formula  space group  case  method  heat of solution of Sr on Ti's site [eV]  heat of solution of Sr on Ti's site at saturation [eV]  change of volume by one atom of Sr on Ti's site [Å³]
Ti5Si4  Pnma, No. 62  single strontium impurity atom  DFT-r2SCAN  2.14  2.58  19.0